Computed values

Compound	Case	Functional	Remark	Electronic energy of the septet relative to the triplet [eV]
gaseous Fe(OAc)3⁺	triplet, cation of: tris(acetato)iron	B2GP-PLYP-D3(BJ)//ωB97X-D3(BJ)	spin-contaminated	0.51